## HfTi2N3 (I4/mmm), O substituting for N (next to 4 Hf and 2 Ti), 1 in 15
DFT-PBEsol results
mean density of states in a window of roughly ±0.4 eV centred on EF: 0.384 states/eV per atom

## CdSiP2 (cadmium silicon phosphide), (11-20) surface slab, about 8 Å thick (on the ordered crystal's own axes)
DFT-PBEsol results
ionization energy: 5.17 eV

## rhombohedral cadmium titanate, (10-11)-oriented surface, 17.3 Å film
PET-OMat-S (machine-learned potential) results
γ_surf: 0.90 J m-2

## Hf3SnS6Se2, 2D sheet
WC results
remark: doubtful: it includes the strain energy of another functional's geometry
ΔEf: -1.21 eV per atom

## CuO (cupric oxide) (#131)
DFT-PBE results
mean density of states in a window of roughly ±0.2 eV centred on EF: 0.566 states/eV per atom
Fermi velocity averaged over the Fermi surface: 2.915 10⁵ m/s

## AlInGa2Cu2O8 (Pm)
DFT-r2SCAN results
remark: doubtful: it includes the strain energy of another functional's geometry
ΔEf: -1.77 eV per atom

## W2MoS4Se2 (#8), 2D sheet, 2 layers
PBE+D3(BJ) results
nearest-neighbor distance averaged over all atoms: 2.431 Å
vertical height h between the lowest and highest atoms: 9.676 Å
mean layer spacing: 6.188 Å

## HfSiO4 (hafnium silicate) (#216), (110)-oriented surface, 8.7 Å film
DFT-PBE results
calculated band gap: 0.77 eV
experiment: bulk HfSiO4 (amorphous): band gap = 6.0 eV

## h-MgO (P63/mmc), (11-20) surface, 5.2 Å film
DFT-PBEsol results
calculated smallest direct gap: 3.025 eV
experiment: bulk MgO (Fm-3m): band gap = 7.7 eV (direct, optical)

## HgI2-type zinc chloride, 2D sheet, 3 layers
vdW-DF-cx results
calculated band gap: 4.06 eV

## Sr2VO4, (001) film, about 13 Å thick, with Ca for the outermost Sr
DFT-r2SCAN results
calculated band gap: 0.00 eV

## MgZn5S3Te3 (P31m)
r2SCAN+rVV10+SOC results
calculated band gap: 0.41 eV